DFT results

When the reaction CH2C(CH2)NCH* → CH2C(CH2)N* + CH* on Ni/Si-terminated NiSi(010) (axes b < a < c) is calculated with rev-vdW-DF2 (remark: not checked against measurements), the reaction energy relative to isolated adsorbed species, without coadsorbate interactions is -0.54 eV.

We ran rev-vdW-DF2//r2SCAN+rVV10 on the etch step (*N)Si(OH)3 + H2O(g) + H2O(g) → *NH + H2O(g) + Si(OH)4(g) (H2O breaking the last Si-N back bond, with a second H2O as the proton's relay; once the site has reacted with 2 H2O) on a-Si$_3$N$_4$ surface at coverages of 4.3 nm⁻² for NH$_2$ and 4.3 nm⁻² for NH (surface Si with pre-reaction bonds to O of 1.63, 1.64 and 1.64 Å and to N of 1.71 Å, of which the 1.71 Å one breaks, lateral cell area 1.16 nm²) (remark: not checked against measurements; its edge-sharing tetrahedra may be unusually reactive; one patch of a glass that a learned potential made; one site of one small amorphous model; the surface is metastable, as it has a lower form) and found that its overall reaction energy (isolated reactants to isolated products) is 0.55 eV, its reaction energy from separated reactants to adsorbed products is -1.12 eV and its energy change on desorption of both gaseous product molecules is 1.67 eV.

We ran rev-vdW-DF2 on the step N$_2$H$_4$* → NH$_2$NH* + H* on p-cymene-precovered Ru(10$\bar{1}$5) (0.6 p-cymene/nm²) (1.69 nm² cell, cymene: p-cymene) (remark: not checked against measurements; the search may have missed a lower arrangement of the layer) and found that its reaction energy relative to isolated adsorbed species, without coadsorbate interactions is -0.42 eV.

When the dissociation of adsorbed HCHO to adsorbed HCO and H on Ir(111) with 3.1 preadsorbed acetylacetonate ligands per nm² (1.61 nm² cell, acac: acetylacetonate) is calculated with optB88-vdW//rev-vdW-DF2 (remark: not checked against measurements; the layer rearranges into a higher form than its reference, and a lower one may exist; the layer rearranges into a lower form than its reference; the layer has a lower arrangement that the search missed; the search may have missed a lower arrangement of the layer), the reaction energy relative to isolated adsorbed species, without coadsorbate interactions is -0.39 eV.

We ran rev-vdW-DF2 on H atom transfer from adsorbed SiHF to the Si-terminated Mo$_5$Si$_3$(110) surface, leaving SiF* (remark: not checked against measurements) and found that its reaction energy relative to isolated adsorbed species, without coadsorbate interactions is -0.20 eV.

We ran ωB97M-V//r2SCAN+rVV10 on the ligand transfer F* + BCl3 → Cl* + BFCl2, which hands Cl to a top Sc atom (originally bonded to 5 F; already with 1 Cl in place of as many F) on five-coordinate site of ScF$_3$(100) (periodic surface cell, 1.62 nm² in area) (remark: not checked against measurements; other bonds change too; the product has a lower form) and found that its overall reaction energy, separated reactants to separated products is 0.04 eV and its reaction energy of the product desorption step is 0.68 eV.

When the reaction Si3H8* → SiH3SiH2SiH2* + H* on Co/Si-terminated CoSi(100) precovered with 3.4 CH2CHCH2 per nm² (1.17 nm² cell) is calculated with RPBE//rev-vdW-DF2 (remark: not checked against measurements; the layer rearranges into a higher form than its reference, and a lower one may exist; it may split as it lands), the reaction energy relative to isolated adsorbed species, without coadsorbate interactions is 0.11 eV.

When the reaction Al(Me-amd)I* → Al(Me-amd)* + I* on Al/Cu-terminated θ-CuAl2(101) (Me-amd: N,N'-dimethylacetamidinate) is calculated with RPBE//rev-vdW-DF2 (remark: this method puts whole depositions too far uphill), the reaction energy relative to isolated adsorbed species, without coadsorbate interactions is -0.13 eV.